Simulation summary

Formula & Space group & Functional & Result \\
\hline
Ba$_{6}$Sb$_{2}$AsI$_{3}$ & C2/m & r2SCAN+rVV10 & shortest Ba–As bond length 3.28 Å; shortest Ba–Sb bond length 3.41 Å; shortest Ba–I bond length 3.67 Å \\
ZrTa$_{5}$ & Cmmm & DFT-r2SCAN & worst-axis ρ$_{0λ}$ 7.32 ×10⁻¹⁶ Ω m² \\
Y$_{2}$MoO$_{4}$(SeO$_{3}$)$_{2}$ & P-1 & r2SCAN shifted to the HSE06 gap & refractive index at 589 nm in a direction 48° from the b axis 2.02; refractive index at 589 nm in a direction 43° from the b axis 2.05; index of refraction at 589 nm for light polarized 44° from the c-axis 2.07 \\
La$_{5}$B$_{3}$O$_{13}$ & P6$_{3}$/m & DFT-r2SCAN & shortest B–O bond length 1.47 Å; shortest La–O bond length 2.28 Å \\